DFT results

gaseous Pd(PF3)3⁻, doublet, anion of: tris(trifluorophosphine)palladium / ωB97X-D3(BJ) / Pd–P interatomic distance (central atom to ligand) 2.185 Å / smallest ∠(P–Pd–P) 119 ° / widest P–Pd–P angle 121 °